Simulation summary

HSE06 hybrid DFT predicts that the (010) facet of ScCr$_{2}$Te$_{4}$ (C2/m) (thickness t = 9.9 Å) has a largest spin moment on one atom of 3.775 μB.

r2SCAN meta-GGA gives Pt$_{5}$Ni (P$\bar{6}$2m) (remark: doubtful) a volume of 14.8 Å³/atom.

r2SCAN meta-GGA gives Pd$_{3}$In (P6$_{3}$/mmc) a volume of 16.0 Å³/atom.

DFT (PBEsol) gives a neutral In vacancy in Mg3Ir2RhIn3 (P-62m) (27-atom cell, from the pure elements) (remark: doubtful) a formation energy of 2.08 eV.

DFT (PBEsol) predicts that CaZnF5 (C2/c) has a density of states within about 0.4 eV of the Fermi level of 0.753 states/eV per atom.

HISS predicts that a two-dimensional crystal of GaSF has a calculated widest gap near the Fermi level of 5.649 eV and a calculated gap between filled and empty levels of 5.649 eV.

r2SCAN meta-GGA gives Mg$_{2}$Co$_{4}$AsP$_{3}$ (Amm2) a density of states within about 0.4 eV of the Fermi level of 0.570 states/eV per atom, a shear modulus (Hill average) of 64.49 GPa, a Young's modulus (Hill average) of 169.7 GPa, a highest zone-centre vibration of the computed cell of 472.9 cm⁻¹, an energy of mixing from MgCo2P2 and MgCo2As2 in the I4/mmm structure of 19.69 meV/atom and a Poisson's ratio (Hill average) of 0.316.

PBEsol+DMFT predicts that Li$_{2}$FeBr$_{4}$ (Cmmm) has a largest lasting moment of a d shell in the paramagnet of 3.879 μB and a largest instantaneous moment of a d shell of 3.895 μB.

r2SCAN+rVV10 predicts that a two-dimensional crystal of InGaSTe (P$\bar{3}$m1) (N = 2 layers) has an ionization energy of 4.89 eV.

r2SCAN meta-GGA gives a (101)-cut slab of Y$_{3}$Rh$_{2}$Sn (thickness ≈ 10 Å, indices referred to the ordered cell, Ir substituted for the outermost Rh) a calculated band gap of 0.00 eV.

PET-OMat-S (machine-learned potential) predicts that substitutional beryllium on the lead site (Be$_{\mathrm{Pb}}$) in lead diselenide (I4/mcm) (site fraction 1/8) has a substitution energy of 0.86 eV.

vdW-DF-C09 gives the (010) facet of AlCu (P2$_{1}$/m) (thickness t = 10.0 Å) a surface energy of 1.79 J/m2.

r2SCAN meta-GGA gives the (100) surface of MoIr2Co (I4/mmm) (7.6 Å film) a density of states within about 0.2 eV of the Fermi level of 0.903 states/eV per atom, a spin polarisation near the Fermi level of 0.85 % and a largest spin moment on one atom of 2.064 μB.

DFT (PBEsol) gives Ca substituting for Sr (site 1 of 2) in Sr8Sb5Te (I-4) (1 in 16) a substitution energy of 0.13 eV.

DFT (PBEsol) gives the (110) surface of MgIn2Ga (I-4m2) (4.4 Å film) a work function of 4.01 eV.

MACE-MPA-0+D3(BJ) (machine-learned potential) gives Sc3Ga5N8 (I-4m2) a transverse speed of sound in a polycrystal of 3.435 km/s and an elastic Debye temperature of 494.8 K.